Calculations on 2H-WSe$_2$:Br (P63/mmc, 6.25% Se-site substitution, [Br] = 2.0×10²¹ cm⁻³) (layered bulk, neutral dopants in a periodic supercell, undoped r2SCAN+rVV10 lattice parameters, without SOC) with LAK on r²SCAN+rVV10 geometries (remark: not checked against measurements) yield an atom-projected weight of Br at the conduction band edge E$_C$ of 3.5 % and a conduction band edge spin splitting (minority minus majority) of 0.232 eV.